Calculations on the trigonal O2Si(01-12) surface (P3121) (α-quartz structure, 16.0 Å slab, relaxed in the 1×1 cell, cut between atomic planes 0.23 Å apart, with O outermost on one side and Si on the other, on the side cut with O outermost, for the O atom 0.64 Å below the outermost atom) with r²SCAN (remark: a lower magnetic state may have been missed; may depend on the slab's thickness; the slab may have begun to change phase, so it may depend on the thickness; the clean faces are a reconstruction, which may need heat to form; the indices depend on the axes' setting, which may be turned 180° about c from the usual one) yield an outward displacement from the bulk site of -1.39 Å, a lateral displacement from the bulk site of 0.09 Å, a Bader charge of -1.62 e and a shortest O-Si distance of 1.629 Å.